First-principles data

HgZnSeS [Cc], +2.4% uniaxial strain along [010] by r²SCAN -> strain energy 2.649 meV per atom, tension-positive uniaxial stress 1.470 GPa
Mg$_{2}$Hg$_{3}$Se$_{3}$Te$_{2}$ [R3m, rhombohedral], (0001) in-plane biaxial strain of +1.5% by r²SCAN -> strain energy 3.301 meV per atom, average in-plane stress (σ$_{xx}$ + σ$_{yy}$)/2 (tensile > 0) 1.131 GPa